| Compound | Space group | Case | Method | Remark | Result | lab value |
|---|---|---|---|---|---|---|
| orthorhombic calcium orthostannate | Pbam | substitutional Nb on the Sn site (Nb_Sn), site fraction 1/4 | DFT-HSE06 | - | calculated largest energy gap near the Fermi level 2.942 eV; calculated highest occupied to lowest unoccupied eigenvalue gap 1.268 eV; M_tot per cell 1 μB; largest on-site spin moment 0.738 μB | undoped Ca2SnO4 (Pbam): band gap = 5.05 eV |
| triclinic Ga2InSe2Te | P1 | - | MS1 | - | calculated largest energy gap near the Fermi level 0.821 eV; calculated highest occupied to lowest unoccupied eigenvalue gap 0.821 eV | - |
| Cd5S3Se2 | C2 | Ag substituting for Cd (site 1 of 3), 1 in 15 | DFT-HSE06 | - | calculated largest energy gap near the Fermi level 1.661 eV; calculated highest occupied to lowest unoccupied eigenvalue gap 0.000 eV | - |
| orthorhombic O7SrV3 | Pmmn | substitutional Bi on the vanadium site (Bi_V) (9-fold site), site fraction 1/12 | vdW-DF | - | calculated largest energy gap near the Fermi level 0.772 eV; calculated highest occupied to lowest unoccupied eigenvalue gap 0.037 eV | - |
| wollastonite-type calcium metagermanate | - | - | r²SCAN0 | - | calculated largest energy gap near the Fermi level 6.658 eV; calculated highest occupied to lowest unoccupied eigenvalue gap 6.658 eV | - |
| cubic scandia | - | substitutional Sn on the Sc site (Sn_Sc) (site 2 of 2), site fraction 1/16 | GW (G0W0 from r²SCAN) | - | calculated largest energy gap near the Fermi level 3.466 eV; calculated highest occupied to lowest unoccupied eigenvalue gap 1.484 eV | undoped Sc2O3 (Ia-3): band gap = 6.0 eV (approximate) |
| STeW | - | substitutional As on the S site (As_S) in a sheet, site fraction 1/12 | DFT-HSE06 | - | calculated largest energy gap near the Fermi level 1.450 eV; calculated highest occupied to lowest unoccupied eigenvalue gap 0.000 eV | - |
| Sn2BiSb3Te8 | R3m | Si substituting for Sb (site 1 of 3), 16.7% Si | DFT-HSE06 | - | calculated largest energy gap near the Fermi level 0.294 eV; calculated highest occupied to lowest unoccupied eigenvalue gap 0.000 eV | - |
| UCaO4 | R-3m | neutral F interstitial, 24-atom cell | DFT-PBEsol | - | calculated largest energy gap near the Fermi level 2.044 eV; calculated highest occupied to lowest unoccupied eigenvalue gap 0.000 eV | - |
| NaFeO2 | Pc | - | DFT-PBEsol | - | calculated largest energy gap near the Fermi level 1.483 eV; calculated highest occupied to lowest unoccupied eigenvalue gap 1.483 eV | - |
| triclinic Cs4FeO3 | P-1 | - | HSEsol | - | calculated largest energy gap near the Fermi level 1.796 eV; calculated highest occupied to lowest unoccupied eigenvalue gap 1.796 eV; largest on-site spin moment 3.393 μB | - |
| rhombohedral Bi2S4Sr | R-3m | - | rMGGAC | - | calculated largest energy gap near the Fermi level 1.770 eV; calculated highest occupied to lowest unoccupied eigenvalue gap 1.770 eV | - |
| monoclinic F5H2K2MnO | P21/m | substitutional S on the O site (S_O), site fraction 1/4 | DFT-HSE06 | not the ground state | calculated largest energy gap near the Fermi level 3.252 eV; calculated highest occupied to lowest unoccupied eigenvalue gap 3.252 eV; M_tot per cell 16 μB; largest on-site spin moment 3.474 μB | - |
| monoclinic IInTe | C2/m | - | HSE06+D3(BJ) | - | calculated largest energy gap near the Fermi level 1.824 eV; calculated highest occupied to lowest unoccupied eigenvalue gap 1.824 eV | - |
| NbCl2BrI | Immm | F substituting for Cl, 1 in 12 | GW (G0W0 from r²SCAN) | - | calculated largest energy gap near the Fermi level 2.256 eV; calculated highest occupied to lowest unoccupied eigenvalue gap 2.256 eV | - |
| trigonal Si11Sn | P31m | - | DFT (LDA) | - | calculated largest energy gap near the Fermi level 0.285 eV; calculated highest occupied to lowest unoccupied eigenvalue gap 0.285 eV | - |